[DFT-r2SCAN] amorphous 10:1:1 indium-gallium-zinc oxide, O atom (bonded to 3 In; 3.08 Å from the defect) at interstitial H (charge +1; as a hydroxyl; nearest metals In at 2.5 Å, In at 2.6 Å, In at 2.6 Å, In at 2.7 Å and In at 3.2 Å) (remark: not checked against measurements; a learned potential made the glass; without the cell's charged background, about 0.2 eV higher per unit of positive charge; with the core hole its sign may differ): initial-state chemical shift of the O 1s binding energy from its mean in the defect-free film = -0.17 eV, O 1s binding energy shift in the initial-state approximation, relative to the same atom without the defect = 0.10 eV
[DFT-r2SCAN] amorphous indium gallium oxide with an atomic In:Ga ratio of 2:1, O atom (bonded to 3 In and 1 Ga; 3.15 Å from the defect) at an O vacancy (charge +2; the missing O was bonded to 2 In and 2 Ga; nearest metals In at 2.1 Å, Ga at 2.2 Å, In at 2.2 Å, Ga at 2.5 Å and Ga at 3.7 Å) (remark: not checked against measurements; a learned potential made the glass; without the cell's charged background, about 0.2 eV higher per unit of positive charge; with the core hole its sign may differ): initial-state chemical shift of the O 1s binding energy from its mean in the defect-free film = 0.33 eV, O 1s binding energy shift in the initial-state approximation, relative to the same atom without the defect = 0.20 eV
[DFT-r2SCAN] amorphous 2:1:3 indium-gallium-zinc oxide, O atom (bonded to 2 In and 2 Zn; 2.96 Å from the defect) at an O vacancy holding one H (charge -1; as H on metal; the missing O was bonded to 1 In, 1 Ga and 1 Zn; nearest metals Zn at 1.7 Å, Ga at 1.7 Å, In at 2.3 Å, In at 2.8 Å and Zn at 3.2 Å) (remark: not checked against measurements; a learned potential made the glass; it may ionize in a larger cell; metals trap two of the electrons, and in HSE06 such forms are almost never as stable as charge +1; without the cell's charged background, about 0.2 eV higher per unit of positive charge; with the core hole its sign may differ): initial-state chemical shift of the O 1s binding energy from its mean in the defect-free film = 0.27 eV, O 1s binding energy shift in the initial-state approximation, relative to the same atom without the defect = 0.11 eV
[DFT-r2SCAN] amorphous In-Zn oxide (In:Zn = 5:1), O atom (bonded to 4 In; 3.13 Å from the defect) at an O vacancy holding one H (charge +1; as H on metal; the missing O was bonded to 3 In and 1 Zn; nearest metals In at 2.1 Å, In at 2.2 Å, In at 2.6 Å, Zn at 3.3 Å and In at 3.4 Å) (remark: not checked against measurements; a learned potential made the glass; without the cell's charged background, about 0.2 eV higher per unit of positive charge; with the core hole its sign may differ): initial-state chemical shift of the O 1s binding energy from its mean in the defect-free film = -0.26 eV, O 1s binding energy shift in the initial-state approximation, relative to the same atom without the defect = 0.13 eV
[DFT-r2SCAN] amorphous gallium zinc oxide with an atomic Ga:Zn ratio of 5:1, O atom (bonded to 2 Ga and 1 Zn; 3.57 Å from the defect) at interstitial H (charge -1; as a hydroxyl; nearest metals Ga at 2.3 Å, Ga at 2.4 Å, Ga at 2.4 Å, Zn at 2.7 Å and Ga at 3.1 Å) (remark: not checked against measurements; a learned potential made the glass; metals trap two of the electrons; includes a lasting rearrangement of the glass; without the cell's charged background, about 0.2 eV higher per unit of positive charge; with the core hole its sign may differ): initial-state chemical shift of the O 1s binding energy from its mean in the defect-free film = 0.01 eV, O 1s binding energy shift in the initial-state approximation, relative to the same atom without the defect = 0.07 eV
[DFT-r2SCAN] amorphous In-Zn oxide (In:Zn = 2:1), O atom (bonded to 4 In; 3.49 Å from the defect) at interstitial H (charge -1; as a hydroxyl; nearest metals Zn at 2.4 Å, In at 2.6 Å, In at 2.7 Å, Zn at 2.8 Å and In at 2.9 Å) (remark: not checked against measurements; a learned potential made the glass; it may ionize in a larger cell; metals trap two of the electrons, and in HSE06 such forms are almost never as stable as charge +1; includes a lasting rearrangement of the glass; without the cell's charged background, about 0.2 eV higher per unit of positive charge; with the core hole its sign may differ): initial-state chemical shift of the O 1s binding energy from its mean in the defect-free film = -0.18 eV, O 1s binding energy shift in the initial-state approximation, relative to the same atom without the defect = 0.19 eV
[DFT-r2SCAN] low-density a-InGaZnO₄ (ρ = 5.53 g/cm³), O atom (bonded to 1 In, 1 Ga and 1 Zn; 2.50 Å from the defect) at an O vacancy with one H 2.7 Å away (charge -1; as H on metal; the missing O was bonded to 2 In and 1 Zn; the metals nearest to the vacant site are Zn at 1.7 Å, In at 1.7 Å, In at 2.3 Å, Zn at 3.2 Å and In at 3.3 Å) (remark: not checked against measurements; a learned potential made the glass; metals trap two of the electrons, and in HSE06 such forms are almost never as stable as charge +1; without the cell's charged background, about 0.2 eV higher per unit of positive charge; with the core hole its sign may differ): initial-state chemical shift of the O 1s binding energy from its mean in the defect-free film = -0.12 eV, O 1s binding energy shift in the initial-state approximation, relative to the same atom without the defect = -0.07 eV
[DFT-r2SCAN] amorphous Ga-Zn oxide (Ga:Zn = 1:5), O atom (bonded to 1 Ga and 3 Zn; 3.66 Å from the defect) at an O vacancy holding one H (charge +1; as H on metal; the missing O was bonded to 2 Ga and 1 Zn; nearest metals Ga at 1.7 Å, Zn at 2.0 Å, Ga at 2.9 Å, Zn at 3.1 Å and Ga at 3.4 Å) (remark: not checked against measurements; a learned potential made the glass; without the cell's charged background, about 0.2 eV higher per unit of positive charge; with the core hole its sign may differ): initial-state chemical shift of the O 1s binding energy from its mean in the defect-free film = 0.14 eV, O 1s binding energy shift in the initial-state approximation, relative to the same atom without the defect = 0.05 eV
[DFT-r2SCAN] Ga₂O₃ in the amorphous state, O atom (bonded to 3 Ga; 2.76 Å from the defect) at an O vacancy holding two H (charge +2; as one H on metal and a hydroxyl; the missing O was bonded to 3 Ga; nearest metals Ga at 1.9 Å, Ga at 2.3 Å, Ga at 2.5 Å, Ga at 2.7 Å and Ga at 2.9 Å) (remark: not checked against measurements; a learned potential made the glass; without the cell's charged background, about 0.2 eV higher per unit of positive charge; with the core hole its sign may differ): initial-state chemical shift of the O 1s binding energy from its mean in the defect-free film = 0.48 eV, O 1s binding energy shift in the initial-state approximation, relative to the same atom without the defect = 0.01 eV
[DFT-r2SCAN] amorphous 1:4:1 indium-gallium-zinc oxide, O atom (bonded to 3 Ga; 3.66 Å from the defect) at interstitial H (charge +1; as a hydroxyl; nearest metals Ga at 2.4 Å, Zn at 2.5 Å, Ga at 3.1 Å, Ga at 3.2 Å and Ga at 3.3 Å) (remark: not checked against measurements; a learned potential made the glass; includes a lasting rearrangement of the glass; without the cell's charged background, about 0.2 eV higher per unit of positive charge; with the core hole its sign may differ): initial-state chemical shift of the O 1s binding energy from its mean in the defect-free film = 0.08 eV, O 1s binding energy shift in the initial-state approximation, relative to the same atom without the defect = 0.09 eV
[DFT-r2SCAN] amorphous gallium zinc oxide with an atomic Ga:Zn ratio of 1:1, O atom (of a hydroxyl; neighbours Zn at 1.96 Å (which has 4 O), Ga at 2.11 Å (5 O), Zn at 2.27 Å (5 O); H at 0.974 Å; 0.97 Å from the defect) at interstitial H (charge -1; as a hydroxyl; nearest metals Zn at 2.4 Å, Zn at 2.5 Å, Ga at 2.6 Å, Ga at 2.8 Å and Zn at 3.0 Å) (remark: not checked against measurements; a learned potential made the glass; metals trap two of the electrons; includes a lasting rearrangement of the glass; without the cell's charged background, about 0.2 eV higher per unit of positive charge; with the core hole its sign may differ): initial-state chemical shift of the O 1s binding energy from its mean in the defect-free film = 0.04 eV, O 1s binding energy shift in the initial-state approximation, relative to the same atom without the defect = 0.12 eV
[DFT-r2SCAN] amorphous 1:1:2 indium-gallium-zinc oxide, O vacancy holding one H (charge +1) (remark: not checked against measurements; a learned potential made the glass; without the cell's charged background, about 0.2 eV higher per unit of positive charge; with the core hole its sign may differ; some sites include a lasting rearrangement of the glass): defect-induced change in the average initial-state 1s binding energy of the same oxygen atoms within 4 Å of the defect (mean across 24 sites) = 0.14 eV, ΔBE(O 1s) (initial state, with defect minus without for the same atoms, mean over O at r ≤ 4 Å from the defect, min over 24 sites) = -0.03 eV, O 1s core-level shift ΔEB in the initial-state approximation, averaged over all O within 4 Å of the defect and referenced to those atoms without the defect (highest value among 24 sites) = 0.29 eV
[DFT-r2SCAN] amorphous 2:1:2 indium-gallium-zinc oxide, O atom (bonded to 1 In and 3 Zn; 2.86 Å from the defect) at an O vacancy holding one H (charge -1; as H on metal; the missing O was bonded to 1 In, 1 Ga and 1 Zn; nearest metals Ga at 1.8 Å, Zn at 1.9 Å, Zn at 2.5 Å, In at 2.7 Å and Ga at 3.6 Å) (remark: not checked against measurements; a learned potential made the glass; it may ionize in a larger cell; metals trap two of the electrons, and in HSE06 such forms are almost never as stable as charge +1; without the cell's charged background, about 0.2 eV higher per unit of positive charge; with the core hole its sign may differ): initial-state chemical shift of the O 1s binding energy from its mean in the defect-free film = 0.01 eV, O 1s binding energy shift in the initial-state approximation, relative to the same atom without the defect = -0.17 eV
[DFT-r2SCAN] amorphous indium gallium oxide with an atomic In:Ga ratio of 1:2, O atom (bonded to 1 In and 2 Ga; to 1 In and 3 Ga without the defect; 3.05 Å from the defect) at an O vacancy (charge +2; the missing O was bonded to 2 In and 1 Ga; nearest metals In at 2.2 Å, In at 2.3 Å, Ga at 2.8 Å, Ga at 3.3 Å and Ga at 3.5 Å) (remark: not checked against measurements; a learned potential made the glass; includes a lasting rearrangement of the glass; without the cell's charged background, about 0.2 eV higher per unit of positive charge; with the core hole its sign may differ): initial-state chemical shift of the O 1s binding energy from its mean in the defect-free film = -0.07 eV, O 1s binding energy shift in the initial-state approximation, relative to the same atom without the defect = -0.32 eV
[DFT-r2SCAN] amorphous In-Ga-Zn oxide (In:Ga:Zn = 3:1:2), O atom (bonded to 2 In and 2 Zn; 2.91 Å from the defect) at an O vacancy with one H 4.4 Å away (charge -1; as H on metal; the missing O was bonded to 3 In; the metals nearest to the vacant site are In at 1.5 Å, In at 2.2 Å, Ga at 2.5 Å, In at 2.7 Å and In at 3.5 Å) (remark: not checked against measurements; a learned potential made the glass; it may ionize in a larger cell; metals trap two of the electrons, and in HSE06 such forms are almost never as stable as charge +1; includes a lasting rearrangement of the glass; without the cell's charged background, about 0.2 eV higher per unit of positive charge; with the core hole its sign may differ): initial-state chemical shift of the O 1s binding energy from its mean in the defect-free film = 0.06 eV, O 1s binding energy shift in the initial-state approximation, relative to the same atom without the defect = -0.01 eV
[DFT-r2SCAN] amorphous indium gallium oxide with an atomic In:Ga ratio of 3:1, O atom (bonded to 3 In; 3.37 Å from the defect) at interstitial H (charge -1; as a hydroxyl; nearest metals Ga at 2.3 Å, In at 2.6 Å, In at 2.8 Å, Ga at 3.0 Å and In at 3.3 Å) (remark: not checked against measurements; a learned potential made the glass; the structure isn't a minimum in HSE06; it may ionize in a larger cell; metals trap two of the electrons, and in HSE06 such forms are almost never as stable as charge +1; includes a lasting rearrangement of the glass; without the cell's charged background, about 0.2 eV higher per unit of positive charge; with the core hole its sign may differ): initial-state chemical shift of the O 1s binding energy from its mean in the defect-free film = 0.09 eV, O 1s binding energy shift in the initial-state approximation, relative to the same atom without the defect = 0.03 eV